Calculated properties

formula; case; functional; remark; result
SiFI3(ads) → SiI3(ads) + F(ads) on Si-terminated IrSi(011) (axes b < a < c); -; harmonic transition-state theory on RPBE//rev-vdW-DF2; "the path may rise further; only an estimate, as no saddle converged; the reactant is unbound in this method, so this means little"; "log10 of the forward rate constant in s⁻¹ (200 °C) 8.4; log10 of the forward rate constant in s⁻¹ (300 °C) 9.2; log10 of the forward rate constant in s⁻¹ (400 °C) 9.8"
ALD surface step H2* + F* → HF* + H* on Mo(110) with 7.1 nm⁻² of preadsorbed F; 1.12 nm² cell; r²SCAN+rVV10//rev-vdW-DF2; "not checked against measurements; the layer rearranges into a higher form than its reference, and a lower one may exist; an adsorbed state may be short-lived"; reaction energy (each species adsorbed separately) 0.39 eV